First-principles data

PBE0-D3(BJ) run on gaseous Ta(NtBu)(OH)3 finished: interatomic distance between the central tantalum atom and the nitrogen atom of the ligand = 1.760 Å, interatomic distance between the central tantalum atom and the oxygen atom of the ligand = 1.909 Å, intrinsic atomic orbital charge on the central Ta = 1.65 e, atoms-in-molecules (AIM) charge of the central Ta atom = 2.77 e
ωB97X-D3(BJ) run on gaseous Ta(NEt)H3⁺, doublet, cation of: (ethylimido)trihydridotantalum finished: d(Ta–N) = 1.847 Å, Ta–H interatomic distance (central atom to ligand) = 1.741 Å, θ_min(H–Ta–H) = 112 degrees, widest H–Ta–H angle = 116 degrees, minimum H-Ta-N angle = 99 degrees, largest hydrogen–tantalum–nitrogen bond angle = 109 degrees
ωB97X-D3(BJ) run on gaseous Ta(NtBu)(OH)⁺, doublet, cation of: (tert-butylimido)(hydroxo)tantalum finished: d(Ta–N) = 1.717 Å, d(Ta–O) = 1.836 Å, bond angle ∠(N–Ta–O) = 107 degrees
ωB97X-D3(BJ) run on gaseous Ta(NH2)3⁺, doublet, cation of: triamidotantalum finished: Ta–N interatomic distance (central atom to ligand) = 1.926 Å, N-Ta-N bond angle = 120 degrees
PBE0-D3(BJ) run on gaseous Ta(NtBu)(OMe)3 finished: interatomic distance between the central tantalum atom and the nitrogen atom of the ligand = 1.767 Å, interatomic distance between the central tantalum atom and the oxygen atom of the ligand = 1.894 Å, intrinsic atomic orbital charge on the central Ta = 1.61 e, atoms-in-molecules (AIM) charge of the central Ta atom = 2.75 e
ωB97X-D3(BJ) run on gaseous Ta(NMe2)4⁻, singlet, anion of: tetrakis(dimethylamido)tantalum (remark: the ion is at best metastable) finished: Ta–N interatomic distance (central atom to ligand) = 2.076 Å, θ_min(N–Ta–N) = 90 degrees, widest N–Ta–N angle = 180 degrees
PBE0-D3(BJ) run on gaseous Ta(NEt)H3 finished: interatomic distance between the central tantalum atom and the nitrogen atom of the ligand = 1.733 Å, interatomic distance between the central tantalum atom and the hydrogen atom of the ligand = 1.780 Å, intrinsic atomic orbital charge on the central Ta = 1.16 e, atoms-in-molecules (AIM) charge of the central Ta atom = 2.24 e
ωB97X-D3(BJ) run on protonolysis reaction TaCl₅ + (CH₃)₃CNH₂ → Ta((CH₃)₃CNH)Cl₄ + HCl in the gas phase finished: length of the new tantalum–nitrogen bond in the first reaction product = 1.92 Å, Mayer bond order (MBO) of the newly formed Ta–N bond in the first product = 1.37, first product's Hirshfeld charge on tantalum = 0.64 e, H-Cl bond length in the second product (bond formed by the reaction) = 1.28 Å, Mayer bond order (MBO) of the newly formed H–Cl bond in the second product = 0.99
ωB97X-D3(BJ) run on gaseous Ta(NMe2)3, name: tris(dimethylamido)tantalum finished: Ta–N interatomic distance (central atom to ligand) = 1.961 Å, N-Ta-N bond angle = 120 degrees
ωB97X-D3(BJ) run on gaseous Ta(NtBu)F3⁻, doublet, anion of: (tert-butylimido)trifluorotantalum finished: d(Ta–N) = 1.801 Å, shortest central atom–ligand distance d(Ta–F) = 1.943 Å, center-to-ligand d_max(Ta–F) = 1.981 Å, θ_min(F–Ta–F) = 89 degrees, widest F–Ta–F angle = 142 degrees, minimum F-Ta-N angle = 104 degrees
ωB97X-D3(BJ) run on protonolysis reaction TaCl₅ + HN(CH₃)₂ → Ta(N(CH₃)₂)Cl₄ + HCl in the gas phase finished: length of the new tantalum–nitrogen bond in the first reaction product = 1.90 Å, Mayer bond order (MBO) of the newly formed Ta–N bond in the first product = 1.35, first product's Hirshfeld charge on tantalum = 0.63 e, H-Cl bond length in the second product (bond formed by the reaction) = 1.28 Å, Mayer bond order (MBO) of the newly formed H–Cl bond in the second product = 0.99
ωB97X-D3(BJ) run on the gas-phase silylation Ta(N(CH3)2)5 + SiH4 → Ta(N(CH3)2)4(SiH3) + HN(CH3)2 finished: Ta–N bond distance (reacting bond, first reactant) = 2.02 Å, Mayer bond order (MBO) of the reactive Ta–N bond in the first reactant = 1.10, Hirshfeld charge q_Ta in reactant 1 = 0.73 e, H–Si bond length (reacting bond, second reactant) = 1.48 Å, Mayer bond order in reactant 2 of the H–Si bond involved in the reaction = 0.96
ωB97X-D3(BJ) run on gaseous Ta(NtBu)F, name: (tert-butylimido)fluorotantalum finished: d(Ta–N) = 1.737 Å, d(Ta–F) = 1.876 Å, bond angle ∠(F–Ta–N) = 115 degrees
B3LYP-D4/C-PCM run on TaO(OH)₂-NHTaO(OH)₂(aq), initial state, bond at the dash not yet attacked finished: Ta–N distance to the leaving group = 2.019 Å
B3LYP-D4/C-PCM run on first transition state in the aqueous cleavage of the Ta-N bond of TaO(OH)2-NHTaO(OH)2 (a cluster model of the oxidised surface of a nitride of Ta) by HF2⁻, 3 further explicit waters, etchant at 1 mol/L, a path on which the metal first binds the new group; at this point: Ta-F forms and H transfer finished: Ta–N distance to the leaving group = 2.192 Å, modulus of the imaginary frequency ωi = 78 cm⁻¹, forming Ta–F bond distance = 3.189 Å, forming bond–leaving group bond angle = 82 degrees
ωB97X-D3(BJ) run on gaseous Ta(NMe2)4, name: tetrakis(dimethylamido)tantalum finished: Ta–N interatomic distance (central atom to ligand) = 2.000 Å, θ_min(N–Ta–N) = 108 degrees, widest N–Ta–N angle = 110 degrees
ωB97X-D3(BJ) run on gaseous Ta(NEt)Cl3⁻, doublet, anion of: trichloro(ethylimido)tantalum finished: d(Ta–N) = 1.774 Å, shortest central atom–ligand distance d(Ta–Cl) = 2.372 Å, center-to-ligand d_max(Ta–Cl) = 2.412 Å, θ_min(Cl–Ta–Cl) = 89 degrees, widest Cl–Ta–Cl angle = 116 degrees, minimum Cl-Ta-N angle = 110 degrees
ωB97X-D3(BJ) run on gaseous Ta(NEt)F3⁺, doublet, cation of: (ethylimido)trifluorotantalum finished: d(Ta–N) = 1.862 Å, Ta–F interatomic distance (central atom to ligand) = 1.827 Å, θ_min(F–Ta–F) = 109 degrees, widest F–Ta–F angle = 115 degrees, minimum F-Ta-N angle = 107 degrees, largest fluorine–tantalum–nitrogen bond angle = 108 degrees